First-principles data

amorphous TiSi₂O₆ with one added Ni atom, energetically preferred site of each cell, arithmetic mean over cells
functional: DD-PBE0 on r²SCAN geometries
remark: not checked against measurements; a learned potential made the glass; an electronic state is unsure
transition level above valence band (+1/0): 5.93 eV

adsorbate-free Pt(111) surface, ordered monolayer of the thiol C2H6S (R-SH → RS* + ½ H2, R = ethyl), Γ = 4.28 molecules nm⁻², 2/cell
functional: rev-vdW-DF2
remark: this kind of calculation missed its lab check; such changes were mostly too negative
change in work function on coating: -2.27 eV

tetragonal rutile tin(IV) oxide, substitutional Cr on the Sn site (Cr(Sn)), charge +2, spin 1, about C2v symmetry, nucleus: Sn with 6 O at 2.05 to 2.13 Å, 3.16 Å from the atom with the most spin, mean of 2 alike
functional: HSE06 hybrid DFT
remark: the isotropic part lacks core polarization
principal ¹¹⁹Sn hyperfine value (smallest in size): -193 MHz
principal ¹¹⁹Sn hyperfine value (middle in size): -194 MHz
principal ¹¹⁹Sn hyperfine value (largest in size): -212 MHz

one Nb adatom on unpassivated Si(100) with buckled Si–Si dimers in a p(2×2) arrangement
functional: transition-state theory on PBEsol with r²SCAN+rVV10's prefactor
remark: the same calculation in r2SCAN+rVV10 missed its lab check on barriers; assumes that the spin changes freely along the path
rate per path of hopping in the easiest direction (25 °C): 6.1e-25 s⁻¹
rate per path of hopping in the easiest direction (100 °C): 1.8e-17 s⁻¹
rate per path of hopping in the easiest direction (250 °C): 5.6e-09 s⁻¹
rate per path of hopping in the easiest direction (400 °C): 0.00029 s⁻¹

α-PbO₂-type TiO₂ supercell (16 formula units) containing 1 S on the O sublattice, fully optimized at 0 GPa
functional: GGA-PBEsol
remark: the same calculation in r2SCAN+rVV10 missed its lab check; the rutile cell can't hold a distortion that may lower it; these methods wrongly put other TiO2 phases below rutile; the α-PbO2-type cell's phonons weren't tested
energy relative to the rutile phase: -9.7 meV per formula unit

Ti(0001)/w-ZnO(0001)/Ti(0001) junction in short circuit, 8 cation planes thick, hcp Ti strained to fit the film, single domain, planes counted from the interface that the polarization points away from
functional: r²SCAN+rVV10
remark: not checked against measurements; an electrode reconstructed; an interface reacted
mean cation Bader charge in cation plane 7: 0.95 e
mean cation Bader charge in cation plane 8: -0.24 e

bare copper (111) substrate, band of the antisymmetric deformation of CH3 bonded to N (the lower in wavenumber of 2 such; one mode per cell) at the reacting site after the step SiMe3(NMe2) → SiMe3* + NMe2*, computational cell 0.9 nm² in area
functional: r²SCAN+rVV10
remark: not checked against measurements; the product may have lower forms
infrared intensity (per cell, field normal to the surface): 0.0 km/mol

monoclinic hafnium(IV) oxide [P2₁/c], substitutional C on the O site next to substitutional Ta on the Hf site (C(O)–Ta(Hf)), ground-state structure at each charge state q
functional: HSE06 hybrid DFT
remark: not checked against measurements
relaxation volume (charge -1, Fermi level at the valence band top): 1.9 Å³
relaxation volume (charge -1, Fermi level at the conduction band bottom): 1.9 Å³
slope of the formation energy with tensile biaxial strain in the (001) plane (charge -1, Fermi level at the valence band top): -25 meV/%
slope of the formation energy with tensile strain under uniaxial stress along [100] (charge -1, Fermi level at the valence band top): -46 meV/%

tetragonal PbTiO3 [P4mm], Li on Pb's site
functional: DD-RSH-CAM
remark: a charge may not be stable; a further charge may be stable; this method missed its lab check
highest stable charge: 1 e
lowest stable charge: -1 e

adsorbate-free Co(0001) surface, ordered monolayer of the carboxylic acid C8H8O2 (R-COOH → RCOO* + ½ H2, R = benzyl), Γ = 3.17 molecules nm⁻², 1/cell
functional: BEEF-vdW on rev-vdW-DF2 geometries
remark: this kind of calculation missed its lab check; such changes were mostly too negative
change in work function on coating: -1.04 eV

hydrogenated amorphous SiC with 42 atomic percent hydrogen (simulated as Si₄₀C₄₄H₆₀), reaction Si-Si + H2S → Si-SH + H-Si of one molecule with one Si-Si bond, at one 2.21 Å bond picked for a low transition state, with the attacked Si bonded to 1 H, 2 C and 1 Si, and the leaving Si to 3 C and 1 Si at angles of 88°, 100° and 115° to the bond
functional: PBE0-D3(BJ) on r²SCAN+rVV10 geometries
remark: barely checked against measurements; the glass is a bond-switching model; other bonds change too; probably about 0.2 eV too low, to judge by coupled cluster on molecules; the attacked bond doesn't fully break
transition-state energy (relative to the free gas and the empty glass): 1.04 eV
activation barrier (from the molecule's lowest state beside the bond): 1.13 eV

luzonite Ga₃AlAs₄ [P4̄3m], substitutional C on the As site (C(As)), alloy with an ordered atomic arrangement
functional: r²SCAN with HSE06 band edges + a hydrogenic model with r²SCAN's band mass
remark: this method missed its lab check
transition level above valence band (0/-1): 0.04 eV
transition level below conduction band (0/-1): 1.63 eV

diamond-cubic germanium [Fd3̄m], I at a substitutional site (I(Ge))
functional: r²SCAN with HSE06 band edges
remark: an unsure finite-size correction; spin-orbit coupling matters here, and is left out; a charge may not be stable; this method missed its lab check
transition level above valence band (0/-1): 0.74 eV
transition level below conduction band (0/-1): 0.02 eV

amorphous In-Ga oxide (In:Ga = 1:2), In atom (bonded to 5 O; 2.87 Å from the defect) at interstitial H (charge +1; as a hydroxyl; nearest metals Ga at 2.5 Å, In at 2.9 Å, In at 2.9 Å, Ga at 3.0 Å and Ga at 3.2 Å)
functional: HSE06 on r²SCAN geometries
remark: such values missed their lab check, which had only other elements; a learned potential made the glass; the structure isn't a minimum in HSE06
quadrupole coupling C_Q of ¹¹⁵In: -232 MHz

adsorbate-free Mo(110) surface, ordered monolayer of the alcohol C8H18O (R-OH → RO* + ½ H2, R = octyl), Γ = 3.58 molecules nm⁻², 1/cell
functional: BEEF-vdW on rev-vdW-DF2 geometries
remark: this kind of calculation missed its lab check; such changes were mostly too negative
change in work function on coating: -1.57 eV

amorphous InGaZnO_x (In/Ga/Zn molar ratio 3/2/1), Ga atom (bonded to 5 O; 3.97 Å from the defect) at an O vacancy (charge 0; the missing O was bonded to 3 In and 1 Ga; nearest metals Ga at 1.6 Å, In at 2.0 Å, In at 2.6 Å, In at 2.6 Å and In at 3.6 Å)
functional: r2SCAN meta-GGA
remark: such values missed their lab check; a learned potential made the glass
quadrupole coupling C_Q of ⁷¹Ga: -13.8 MHz
field-gradient asymmetry η: 0.88